DFT results

According to r2SCAN, Ag at the Σ7 (321)[-111] symmetric tilt grain boundary in bcc Mo (solute replacing Mo at 0.8 Å from the GB plane, coverage of 1 atom per 0.93 nm²) (remark: this method missed its lab check) has a segregation energy from substitutional solution in bulk molybdenum (negative when the solute is bound) of -0.76 eV.